Simulation summary

We ran HSE06 hybrid DFT on the (V_{Si} + H_{i}) complex in zinc blende Si0.5Ge0.5 (space group F-43m) (an ordered alloy, charge -2, spin 1/2, about Cs symmetry, nucleus: Si with 4 Ge at 2.40 to 2.43 Å, 4.47 Å from the atom with the most spin, mean of 2 alike) and found that its Voronoi atomic spin population ρ is 0.010 electrons, its N_s↑ − N_s↓ in the atom's PAW sphere is 0.001 electrons and its p contribution to the site's PAW-sphere spin magnetisation is 0.004 electrons.